## tetragonal La2MgP2 in P4/mbm, tetragonal
r2SCAN results
interband ε2 at 3 eV: 9.7
interband ε2 at 5 eV: 8.6

## orthorhombic Ca4Ag3Sn in Pmm2, orthorhombic
r2SCAN results
interband ε2 at 0.5 eV: 59
interband ε2 at 0.75 eV: 38
interband ε2 at 1 eV: 32
interband ε2 at 1.25 eV: 20
interband ε2 at 1.5 eV: 16
interband ε2 at 2 eV: 12

## ErGa3 in Pm-3m
r2SCAN results
interband ε2 at 0.5 eV: 61
interband ε2 at 0.75 eV: 25
interband ε2 at 1 eV: 17
interband ε2 at 1.25 eV: 31
interband ε2 at 1.5 eV: 43
interband ε2 at 2 eV: 33

## trigonal Y2N in P-3m1, trigonal
r²SCAN+rVV10 results
interband ε2 at 3 eV: 4.4
interband ε2 at 5 eV: 5.7

## tetragonal TiP2 in I4/mcm, tetragonal
r2SCAN results
interband ε2 at 0.5 eV: 0.34
interband ε2 at 0.75 eV: 6.9
interband ε2 at 1 eV: 18
interband ε2 at 1.25 eV: 18
interband ε2 at 1.5 eV: 17
interband ε2 at 2 eV: 20

## Sr2Pt3Zn4 in Cmce
r2SCAN results
interband ε2 at 3 eV: 11
interband ε2 at 5 eV: 5.6

## hexagonal MnCuGa in P63/mmc, hexagonal
r2SCAN results
interband ε2 at 0.5 eV: 37
interband ε2 at 0.75 eV: 35
interband ε2 at 1 eV: 38
interband ε2 at 1.25 eV: 31
interband ε2 at 1.5 eV: 23
interband ε2 at 2 eV: 21

## Ce2PaO6 in P-3m1
r2SCAN results
interband ε2 at 3 eV: 0.28
interband ε2 at 5 eV: 4.7

## Y4Pd15Sb in P4/mmm
r2SCAN results
interband ε2 at 0.5 eV: 44
interband ε2 at 0.75 eV: 27
interband ε2 at 1 eV: 20
interband ε2 at 1.25 eV: 17
interband ε2 at 1.5 eV: 17
interband ε2 at 2 eV: 18

## orthorhombic CaCu4Ga in Cmmm, orthorhombic
r2SCAN results
interband ε2 at 3 eV: 6.1
interband ε2 at 5 eV: 5.4

## rhombohedral Y3Ni8Al in R3m, rhombohedral
r2SCAN results
interband ε2 at 3 eV: 13
interband ε2 at 5 eV: 8.1

## tetragonal CaNi4Si2 in I4/mcm, tetragonal
r2SCAN results
interband ε2 at 3 eV: 9.0
interband ε2 at 5 eV: 7.9

## monoclinic Rh3IrSn4 in Pm, monoclinic
r2SCAN results
interband ε2 at 3 eV: 9.4
interband ε2 at 5 eV: 11

## rhombohedral TbAu3Al7 in R-3c, rhombohedral
r2SCAN results
interband ε2 at 0.5 eV: 20
interband ε2 at 0.75 eV: 18
interband ε2 at 1 eV: 26
interband ε2 at 1.25 eV: 31
interband ε2 at 1.5 eV: 29
interband ε2 at 2 eV: 32

## YSn2 in Cmcm
r2SCAN results
interband ε2 at 3 eV: 14
interband ε2 at 5 eV: 7.7

## orthorhombic HfZr4 in Imma, orthorhombic
r2SCAN results
interband ε2 at 3 eV: 17
interband ε2 at 5 eV: 7.4

## cubic NiSnS in P213, cubic
r2SCAN results
interband ε2 at 3 eV: 17
interband ε2 at 5 eV: 10

## orthorhombic VW in Cmmm, orthorhombic
r2SCAN results
interband ε2 at 3 eV: 18
interband ε2 at 5 eV: 21

## tetragonal FeCo5 in P4/mmm, tetragonal
r2SCAN results
interband ε2 at 0.5 eV: 58
interband ε2 at 0.75 eV: 36
interband ε2 at 1 eV: 26
interband ε2 at 1.25 eV: 21
interband ε2 at 1.5 eV: 20
interband ε2 at 2 eV: 22

## tetragonal La4NbN5 in I4, tetragonal
r2SCAN results
interband ε2 at 3 eV: 4.0
interband ε2 at 5 eV: 8.3

## rhombohedral BaRh12B6 in R-3m, rhombohedral
r2SCAN results
interband ε2 at 3 eV: 15
interband ε2 at 5 eV: 8.1

## tetragonal Nb5Ga3 in I4/mcm, tetragonal
r2SCAN results
interband ε2 at 3 eV: 18
interband ε2 at 5 eV: 9.0

## tetragonal YMg4Pd5 in P4/mmm, tetragonal
r2SCAN results
interband ε2 at 0.5 eV: 80
interband ε2 at 0.75 eV: 46
interband ε2 at 1 eV: 23
interband ε2 at 1.25 eV: 13
interband ε2 at 1.5 eV: 10
interband ε2 at 2 eV: 9.4

## tetragonal Sc2AuGe2 in P4/mbm, tetragonal
r2SCAN results
interband ε2 at 0.5 eV: 23
interband ε2 at 0.75 eV: 26
interband ε2 at 1 eV: 22
interband ε2 at 1.25 eV: 23
interband ε2 at 1.5 eV: 20
interband ε2 at 2 eV: 21

## tetragonal Ba3Sn4Bi in I4/mcm, tetragonal
r2SCAN results
interband ε2 at 0.5 eV: 22
interband ε2 at 0.75 eV: 17
interband ε2 at 1 eV: 24
interband ε2 at 1.25 eV: 29
interband ε2 at 1.5 eV: 22
interband ε2 at 2 eV: 15

## CoNi7 in Fm-3m
r2SCAN results
interband ε2 at 3 eV: 13
interband ε2 at 5 eV: 3.7

## tetragonal HfNiAu in I4mm, tetragonal
r2SCAN results
interband ε2 at 3 eV: 19
interband ε2 at 5 eV: 8.4

## Ba4AgBi3O12 in Im-3m
r2SCAN results
interband ε2 at 3 eV: 4.4
interband ε2 at 5 eV: 1.3

## cubic MnCoPtZn in F-43m, cubic
r2SCAN results
interband ε2 at 3 eV: 16
interband ε2 at 5 eV: 6.6

## BaPd4SbAs2 in P4/mmm
r2SCAN results
interband ε2 at 3 eV: 7.4
interband ε2 at 5 eV: 6.5

## tetragonal TiCuAl2 in P4/mmm, tetragonal
r2SCAN results
interband ε2 at 3 eV: 16
interband ε2 at 5 eV: 12

## monoclinic Zr2PtCu in P21/m, monoclinic
r2SCAN results
interband ε2 at 3 eV: 13
interband ε2 at 5 eV: 9.0